Calculated properties

a single Ni adatom on Rh(110)
functional: transition-state theory on r²SCAN+rVV10 with PBEsol's prefactor
remark: this method missed its lab check on barriers; the slab's magnetism may be an artefact
surface-diffusion hop rate per path, second-lowest-barrier direction, 25 °C: 3.5e-11 s⁻¹
surface-diffusion hop rate per path, second-lowest-barrier direction, 100 °C: 1.4e-06 s⁻¹
surface-diffusion hop rate per path, second-lowest-barrier direction, 250 °C: 0.23 s⁻¹
surface-diffusion hop rate per path, second-lowest-barrier direction, 400 °C: 180 s⁻¹